First-principles data

Q: What does r2SCAN meta-GGA give for CsNpSbO6 (Imma)?
A: The Np-site μ_spin magnitude (incl. SOC) is 0.94 μ_B.

Task: estimate the r2SCAN meta-GGA result for Ta4NbW3 (Pmmm).
Answer: shear modulus 63.3 GPa, Young's modulus (Y) 174 GPa, transverse contraction ratio 0.38, volumetric mass density 16.6 g/cm³, bulk modulus of elasticity 238 GPa and universal elastic anisotropy index 0.14

Q: What does r²SCAN+U give for Li2CdFeCl6 (P1)?
A: The formation enthalpy is -1.57 eV/atom.

Task: estimate the r²SCAN+rVV10 result for Cs2YNpSe4 (P2/m).
Answer: dNN(Y–Se) 2.90 angstrom, dNN(Np–Se) 2.95 angstrom and dNN(Cs–Se) 3.56 angstrom

Q: What does r²SCAN shifted to the HSE06 gap give for Y6ReO12 (R-3)?
A: The refractive index at 589 nm (E ⊥ c) is 2.09 and the index of refraction along c at a wavelength of 589 nm is 2.06.

Task: estimate the r2SCAN meta-GGA result for UPtSn (F-43m).
Answer: electronic DOS at the Fermi energy 0.31 per eV per atom

Task: estimate the r²SCAN+rVV10 result for Cs2SeI (I4/mmm).
Answer: 5p-projected electron count per Cs site in the occupied bands 6.0, Cs 5p-band center vs. VBM (occupied states) -8.73 eV, 4p-projected electron count per Se site in the occupied bands 4.8, Se 4p-band center vs. VBM (occupied states) -1.60 eV, 5p-projected electron count per I site in the occupied bands 5.7 and I 5p-band center vs. VBM (occupied states) -2.13 eV

Task: estimate the r2SCAN meta-GGA result for Ba5Au4In (P4/mmm).
Answer: shear modulus 14.8 GPa, Young's modulus (Y) 38.8 GPa, transverse contraction ratio 0.31, volumetric mass density 7.99 g/cm³, bulk modulus of elasticity 33.3 GPa and universal elastic anisotropy index 0.03

Q: What does r2SCAN meta-GGA give for Nb2GaN (P63/mmc)?
A: The size of the Ga NMR quadrupolar coupling CQ is 58.0 MHz, the frequency of the uppermost Ga NQR line is 29.0 MHz, the EFG tensor eigenvalue Vzz for N is -0.39 ×10²¹ V/m², the asymmetry parameter η of the N EFG tensor is 0.00, the size of the N NMR quadrupolar coupling CQ is 0.194 MHz and the frequency of the uppermost N NQR line is 0.146 MHz.

Q: What does r2SCAN meta-GGA give for TaAg2Au8 (Immm)?
A: The unscreened Drude plasma frequency ħω_p is 3.66 eV, the lowest unscreened intraband plasma energy over electric-field directions is 3.28 eV, the localized surface plasmon resonance quality factor −ε1/ε2 at 633 nm is 0.08, the solar absorptance at zero transmittance is 38 %, the visible light transmittance of a 10 nm film is 18 % and the width of the hyperbolic region is 0.00 eV.

Task: estimate the r2SCAN meta-GGA result for Ca2ZnP2 (P21/c).
Answer: electron effective mass along b 0.73 m_0, me* at 14° from [10−1] 0.78 m_0 and electron effective mass me* at 24° from the (001) normal 1.7 m_0

Task: estimate the r2SCAN meta-GGA result for Mg3Ag2Ga4Al2 (P-3m1).
Answer: imaginary part of the interband dielectric function at 3 eV 18 and imaginary part of the interband dielectric function at 5 eV 2.9

Task: estimate the r2SCAN meta-GGA result for Y5Cu4Au (P4/mmm).
Answer: mean Bader basin volume V_Bader of Y 16.5 Å³, mean Bader basin volume V_Bader of Cu 25.0 Å³ and mean Bader basin volume V_Bader of Au 29.9 Å³

Task: estimate the r2SCAN meta-GGA result for CoPd4Pt5 (P4/mmm).
Answer: average Bader charge of Co 0.65 e, average Bader charge of Pd 0.12 e and average Bader charge of Pt -0.23 e

Task: estimate the r²SCAN+U result for Rb4CuCo2O7 (P-1).
Answer: electron DOS effective mass 17 m_0, effective density of states in the conduction band at room temperature 1.8e+21 cm^-3, energy separation to the next conduction band of the same spin 0.00 eV, effective mass (holes) 11 m_0, mh* (DOS) 11 m_0 and effective density of states at the valence band edge at room temperature 9.1e+20 cm^-3

Q: What does r²SCAN+SOC give for LiPO2F2 (C2/c)?
A: The spin-splitting energy ΔE (VB) is 0.00 meV, the k-linear spin-splitting coefficient of the valence band is 0.00 eV Å, the conduction-band spin splitting Δc is 0.00 meV and the k-linear conduction-band spin-splitting coefficient is 0.00 eV Å.